Crystal	Space group	Theory	Remark	Result
Ta	Fm-3m	DFT-PBEsol	doubtful: the cell is unstable against strain in DFT	elastic constant C11 108.3 GPa; elastic constant C12 248.6 GPa; elastic constant C44 53.46 GPa
Mg₂O₆SnTi	P4mm	DFT-PBEsol	-	hole mass (harmonic mean over directions) 4.164 m_e
GeTe₄Zr	Cmc2₁	r2SCAN+rVV10	-	computed smallest direct gap 0.671 eV
Al₂As₃GaIn₃P₃	Cm	HSE06@PBE	-	computed band gap 1.76 eV